Relaxed structures from a DFT study of C on As's site next to Si on B's site in BAs (F-43m)

They can include metastable forms, forms that only their symmetry keeps from distorting, and reference structures, such as a clean host or a free molecule. Many lattices were held, and may come from another functional. Learned potentials proposed many of the starting structures, and made any amorphous part.

A supercell with the defect (107 As, 107 B, 1 C and 1 Si atoms), relaxed in r2SCAN:
216
Lattice="0 14.3535 0 -14.3535 0 0 0 0 14.3535" pbc="T T T"
B -9.568 0 0
B -11.961 2.393 0
B -7.177 2.395 0
B -2.395 2.395 0.002
B -9.566 4.785 0
B -4.782 4.79 0.004
B 0 4.786 0.002
B -7.171 7.179 0.004
B -2.389 7.208 0.033
B -9.566 9.566 0.002
B -4.754 9.572 0.033
B -7.175 11.961 0.001
As -13.103 10.671 1.142
As -1.29 13.211 1.142
As -13.161 1.199 1.2
As -8.371 1.196 1.198
As -3.609 1.213 1.197
As -10.765 3.59 1.198
As -5.984 3.595 1.2
As -1.198 3.59 1.198
As -13.159 5.98 1.198
As -8.366 5.978 1.2
As -3.586 5.99 1.204
As -10.748 8.352 1.197
As -5.971 8.376 1.204
As -8.371 10.763 1.198
As -10.762 13.154 1.2
As -5.981 13.156 1.198
As -1.192 8.418 1.256
As -3.544 10.769 1.256
B -11.956 0.005 2.385
B -2.429 0.023 2.394
B -9.565 2.396 2.392
B -4.793 2.401 2.394
B -0.002 2.394 2.395
B -11.963 4.786 2.392
B -7.169 4.793 2.395
B -2.392 4.788 2.396
B -14.351 7.177 2.389
B -9.561 7.168 2.394
B -4.762 7.199 2.399
B -11.939 9.533 2.394
B -7.174 9.569 2.396
B -9.567 11.959 2.395
B -4.784 11.964 2.389
B -7.175 14.352 2.392
B -2.244 9.717 2.605
Si -0.213 11.748 2.605
As -10.76 1.201 3.595
As -5.965 1.179 3.589
As -1.197 1.196 3.59
As -13.159 3.59 3.59
As -8.368 3.593 3.591
As -3.589 3.589 3.59
As -10.782 5.996 3.589
As -5.968 5.993 3.592
As -1.2 5.986 3.592
As -13.217 8.418 3.584
As -8.372 8.372 3.59
As -3.56 8.402 3.605
As -10.765 10.764 3.59
As -5.975 10.761 3.592
As -3.544 13.097 3.584
As -8.371 13.156 3.59
C -1.307 10.655 3.699
As -13.103 13.212 3.682
B -0.213 9.717 4.636
B -2.244 11.748 4.636
B -0.002 0.023 4.821
B -11.963 2.395 4.787
B -7.169 2.385 4.785
B -2.393 2.391 4.785
B -9.576 4.792 4.785
B -4.784 4.785 4.787
B -0.003 4.788 4.784
B -11.995 7.208 4.781
B -7.176 7.177 4.787
B -2.402 7.175 4.794
B -9.57 9.568 4.785
B -4.787 9.559 4.794
B -11.939 11.959 4.821
B -7.174 11.958 4.784
B -4.754 14.32 4.781
B -9.566 14.352 4.787
As -13.217 10.769 5.936
As -1.192 13.097 5.936
As -13.158 1.213 6.001
As -8.37 1.195 5.981
As -3.584 1.182 5.976
As -10.766 3.591 5.981
As -5.979 3.586 5.98
As -1.198 3.589 5.982
As -13.166 5.99 5.978
As -8.376 5.982 5.98
As -3.592 5.977 5.984
As -10.779 8.378 5.976
As -5.984 8.369 5.984
As -1.213 8.402 5.952
As -3.56 10.748 5.952
As -8.372 10.763 5.982
As -5.971 13.149 5.978
As -10.748 13.157 6.001
B -11.995 9.572 7.146
B -2.389 14.32 7.146
B -11.96 0.001 7.183
B -9.568 2.393 7.176
B -4.781 2.387 7.173
B -0.002 2.401 7.185
B -11.965 4.79 7.174
B -7.178 4.784 7.176
B -2.395 4.785 7.176
B -9.574 7.18 7.173
B -4.787 7.174 7.179
B -0.007 7.199 7.154
B -7.176 9.566 7.176
B -2.402 9.559 7.179
B -14.351 11.964 7.177
B -9.561 11.959 7.185
B -4.762 11.954 7.154
B -7.171 14.35 7.174
As -10.764 1.197 8.375
As -5.979 1.194 8.371
As -1.197 1.179 8.357
As -13.161 3.595 8.376
As -8.373 3.588 8.373
As -3.588 3.586 8.372
As -10.767 5.982 8.371
As -5.982 5.979 8.374
As -1.2 5.993 8.36
As -13.166 8.376 8.363
As -8.376 8.373 8.372
As -3.592 8.369 8.376
As -10.782 10.764 8.357
As -5.968 10.761 8.36
As -1.2 10.761 8.367
As -3.586 13.149 8.363
As -13.159 13.156 8.373
As -8.366 13.153 8.376
B -9.566 -0.001 9.569
B -11.962 2.395 9.569
B -7.176 2.392 9.568
B -2.393 2.385 9.561
B -9.57 4.785 9.568
B -4.784 4.784 9.57
B -0.003 4.793 9.561
B -11.965 7.179 9.563
B -7.178 7.177 9.57
B -2.395 7.177 9.568
B -9.576 9.569 9.561
B -4.784 9.566 9.568
B -0.003 9.569 9.566
B -11.963 11.961 9.567
B -7.169 11.958 9.561
B -2.392 11.958 9.566
B -4.782 14.349 9.563
B 0 14.352 9.567
As -13.159 1.196 10.763
As -8.373 1.196 10.765
As -3.589 1.195 10.762
As -10.765 3.588 10.765
As -5.981 3.588 10.765
As -1.198 3.593 10.76
As -13.161 5.977 10.758
As -8.373 5.98 10.765
As -3.588 5.982 10.768
As -10.766 8.372 10.762
As -5.979 8.373 10.768
As -1.198 8.372 10.764
As -13.159 10.763 10.763
As -8.368 10.763 10.76
As -3.59 10.763 10.764
As -10.765 13.155 10.763
As -5.984 13.153 10.758
As -1.198 13.156 10.763
B -11.961 0 11.96
B -7.177 -0.001 11.959
B -9.568 2.393 11.961
B -4.784 2.393 11.96
B 0 2.396 11.957
B -11.962 4.785 11.959
B -7.176 4.785 11.962
B -2.392 4.792 11.968
B -9.568 7.177 11.96
B -4.781 7.18 11.967
B -0.002 7.168 11.953
B -11.963 9.566 11.958
B -7.169 9.569 11.968
B -2.393 9.568 11.962
B -9.565 11.961 11.957
B -4.793 11.959 11.953
B -0.002 11.959 11.959
B -2.395 14.351 11.958
As -13.158 8.352 13.14
As -3.609 13.157 13.14
As -10.765 1.196 13.158
As -5.983 1.197 13.156
As -1.202 1.201 13.152
As -13.159 3.59 13.157
As -8.373 3.588 13.158
As -3.589 3.591 13.158
As -10.764 5.978 13.156
As -5.979 5.982 13.159
As -1.197 5.996 13.175
As -8.37 8.372 13.158
As -3.584 8.378 13.171
As -10.76 10.759 13.153
As -5.965 10.764 13.174
As -1.197 10.764 13.157
As -13.161 13.153 13.154
As -8.371 13.155 13.157
B -14.346 0.005 14.349
B -0.002 9.532 14.33
B -11.956 11.968 14.348
B -2.429 11.959 14.331
B -4.791 0.001 14.352
B -11.96 7.17 14.352
